VIrO4 (Cmmm, no. 65) was studied in r2SCAN, where its crystallographic density D_x equals 8.299 g cm⁻³, its avg. NN distance r_NN equals 1.931 Å, its length of lattice vector a equals 6.350 Å, its b equals 6.350 Å, its unit-cell edge length c equals 3.048 Å and its average of the 6 shortest interatomic distances from the V site equals 1.934 Å.